DFT results

According to HSE06 on r²SCAN geometries, an In atom (bonded to 5 O; to 6 O without the defect; 2.52 Å from the defect) at an O vacancy holding one H (charge -1; as H on metal; the missing O was bonded to 1 In and 3 Ga; nearest metals Ga at 1.8 Å, Ga at 2.0 Å, In at 2.5 Å, Ga at 2.5 Å and Ga at 3.1 Å) in amorphous In-Ga-Zn oxide (In:Ga:Zn = 1:4:1) (remark: such values missed their lab check, which had only other elements; a learned potential made the glass; metals trap two of the electrons, and in HSE06 such forms are almost never as stable as charge +1) has a quadrupole coupling C_Q of ¹¹⁵In of 208 MHz.